Ga2Al3N5 (space group R3m), at 4 GPa by PBEsol => minimum optical phonon frequency ω_min at the Γ point (imaginary modes negative) 93.48 cm^-1, κl,avg (300 K) 134.2 W/m-K, phonon thermal conductivity perpendicular to the c-axis at 300 K 162.8 W/m-K, mean κ_lat of the monoisotopic crystal at T = 300 K 143.8 W/m-K
ordered PdIn0.5Ga0.5 (space group Fm-3m, no. 225) by r2SCAN => density 10.24 g/cc, average nearest-neighbor distance ⟨dNN⟩ 2.756 angstrom, lattice constant a 6.364 angstrom, ⟨dNN⟩ (Ga site, 8-fold coordination) 2.756 angstrom